Simulation summary

| Formula | Case | Method | Remark | Lower bound on the transition state's imaginary frequency [cm-1] |
|---|---|---|---|---|
| otherwise hydrogen-terminated Si(001)-2×1 surface | reaction F* + H* → HF(g) (recombinative desorption) at facing atoms of two dimer rows (Si-F and Ge-H), periodic cell with a 2.36 nm² cross section | r2SCAN+rVV10 | so low a frequency is only rough | 162 |
| hydroxylated monoclinic HfO2(-111), with 2.3 terminal OH and 2.3 bridging OH per nm² | reaction OH* + EtOH → OEt* + H2O (surface group's replacement), 1.31 nm² cell | r2SCAN+rVV10 | the saddle covers only part of the step; so low a frequency is only rough | 49 |
| hydroxylated (0001) surface of α-Al2O3 with a bridging OH density of 15.3 nm⁻² | reaction O-AlMe(OiPr)* + H2O2 → O-Al(OMe)(OiPr)* + H2O (oxidant's insertion; following O-H* + AlMe2(OiPr) → O-AlMe(OiPr)* + CH4; the grafted Al is bonded to one O and one OH of the surface), 1.37 nm² slab cell | r2SCAN+rVV10 | - | 265 |
| pristine Si(001)(2×1) | reaction AlCl3(g) → AlCl2* + Cl* (dissociative adsorption; the two halves go to the two atoms of one dimer) at whichever two nearby dimer atoms give the lowest path (bare Si and bare Si), periodic cell with a 2.36 nm² cross section | r2SCAN+rVV10 | the saddle may be that of another motion; so low a frequency is only rough | 37 |
| a-SiO2 (4.1 F/nm²) | etch step (*O)2SiF2 + ClF3(g) → (*O)SiF3 + *OClF2 (ClF3 breaking the Si-O back bond), at the Si atom initially bonded to two F (1.56, 1.58 Å) and two O (1.60, 1.61 Å), 1.61 Å bond cleaved, 1.45 nm² surface cell | r2SCAN+rVV10 | one patch of a glass that a learned potential made; one site of one small amorphous model; the surface is metastable, as it has a lower form; so low a frequency is only rough | 50 |